Computed values

- anatase TiO2 in I41/amd, interstitial Ar: r2SCAN with HSE06 band edges (remark: the carriers may be the host's own; a lower state may be missing; the guest may have taken a host atom's site) maximum stable charge state 2 e
- ferroelectric orthorhombic HfO2, Mg_Hf-N_O pair, ground-state configuration in each charge state: r²SCAN (remark: the supercell may bias an open shell's anisotropy; not checked against measurements) lowest principal value of the elastic dipole tensor for q = +2, E_F = E_VBM (positive = expansive) -2.4 eV, middle principal elastic dipole moment at charge +2, Fermi level at VBM (sign convention: positive expands the crystal) 4.4 eV, largest principal value of the elastic dipole tensor in charge state +2 with the Fermi level at the VBM (positive for lattice expansion) 12.1 eV